Simulation summary

When a neutral Si vacancy defect (site 3 of 3) in a sheet of Si3H (32-atom host supercell) is calculated with PBEsol (remark: doubtful), the net μ_spin per cell is 0.204 Bohr magnetons and the max. atomic spin moment ms is 0.013 Bohr magnetons. We ran r²SCAN on Ti replacing Nb in lithium niobite (LiNbO2) (25% Ti doping) and found that its net μ_spin per cell is 1 Bohr magnetons and its max. atomic spin moment ms is 0.791 Bohr magnetons. We ran PBE+D3(BJ) on a neutral W vacancy in WMoSe4 (P-6m2) (24-atom cell) (remark: doubtful: the moment doesn't fit the electron count, so bands are partly filled on this k-mesh) and found that its net μ_spin per cell is 0.750 Bohr magnetons and its max. atomic spin moment ms is 0.097 Bohr magnetons. When a neutral Cl vacancy (site 1 of 2) in Na3Li3Cl4I2 (P2/m) (24-atom cell) is calculated with PBEsol, the net μ_spin per cell is 0.999 Bohr magnetons and the max. atomic spin moment ms is 0.024 Bohr magnetons. We ran r²SCAN on a neutral Al vacancy defect (site 2 of 2) in monoclinic Sc3InAl2N6 (scandium indium aluminum nitride) (C2, no. 5) (36-atom host supercell) (remark: doubtful: the moment doesn't fit the electron count, so bands are partly filled on this k-mesh) and found that its net μ_spin per cell is 2.714 Bohr magnetons and its max. atomic spin moment ms is 0.289 Bohr magnetons. We ran PBE on Li replacing Mg in rhombohedral InGaMgO4 (indium gallium magnesium oxide) (R3m, no. 160) (sublattice concentration 1/4) and found that its net μ_spin per cell is 0.999 Bohr magnetons and its max. atomic spin moment ms is 0.172 Bohr magnetons. We ran PBEsol on Zr replacing Sc in rhombohedral ScAl3O6 (scandium aluminum oxide) (R3, no. 146) (sublattice concentration 1/4) and found that its net μ_spin per cell is 0.998 Bohr magnetons and its max. atomic spin moment ms is 0.469 Bohr magnetons. We ran PBE on a neutral Bi vacancy defect in rhombohedral BiFe2AlO6 (bismuth iron aluminum oxide) (R3, no. 146) (40-atom host supercell) and found that its net μ_spin per cell is 3 Bohr magnetons and its max. atomic spin moment ms is 3.492 Bohr magnetons. We ran HSE06 on vanadium replacing Ta in hexagonal TaWO4 (tantalum tungsten oxide) (P-6m2, no. 187) (sublattice concentration 1/4) and found that its net μ_spin per cell is 2.091 Bohr magnetons and its max. atomic spin moment ms is 1.385 Bohr magnetons. We ran PBE+D3 on Bi substituting for Si (site 2 of 2) in GeSi5N8 (I-4) (1 in 20) and found that its net μ_spin per cell is 1 Bohr magnetons and its max. atomic spin moment ms is 0.132 Bohr magnetons. We ran r²SCAN on Te replacing Bi in cubic trilithium bismuthide (Fm-3m, no. 225) (sublattice concentration 1/8) (remark: doubtful: the moment doesn't fit the electron count, so bands are partly filled on this k-mesh) and found that its net μ_spin per cell is 0.778 Bohr magnetons and its max. atomic spin moment ms is 0.043 Bohr magnetons. We ran PBEsol on B replacing Si in rhombohedral SnMg2SiO6 (R3, no. 146) (sublattice concentration 1/4) and found that its net μ_spin per cell is 0.999 Bohr magnetons and its max. atomic spin moment ms is 0.202 Bohr magnetons.